Ga₂AlLa₃Ca₆N₃ [C2/m] was studied in SG4, where its density of states within about 0.4 eV of the Fermi level equals 0.804 states/eV per atom.

Substitutional N on the C site (next to 6 Nb) in MoNb₂TaC₂ [P3m1] (1 in 8) was studied in PBEsol, where its density of states within about 0.4 eV of the Fermi level equals 0.388 states/eV per atom.

Within r²SCAN, substitutional Mg on the Bi site (4-fold site) in Bi₂PdLa [C2/m] (1 in 16) is found to have a substitution energy of 0.24 eV.

Substitutional In on the Al site (site 3 of 7) in Al₇GaSb₈ [P3m1] (1 in 21) was studied in r²SCAN, where its substitution energy equals 0.12 eV.

Within LDA, a (100) slab of SnSi₄C [Imm2] (3.6 Å film) is found to have an ionization potential of 5.06 eV.

Al₅Ni₂Ti [I4/mmm] was studied in LDA, where its density of states within about 0.2 eV of the Fermi level equals 0.311 states/eV per atom.

Within HSE06, substitutional Mn on the Sc site in MoSc₆O₁₂ [R-3] (1 in 18) is found to have a calculated widest gap near the Fermi level of 3.153 eV, a calculated gap between filled and empty levels of 3.153 eV, a net spin moment of the cell of 4 μB and a largest spin moment on one atom of 3.462 μB.

V substituting for Mn in TiNbMnRu [P4mm] (1 in 8) was studied in BEEF-vdW (remark: doubtful: it includes the strain energy of another functional's geometry), where its substitution energy equals 0.54 eV.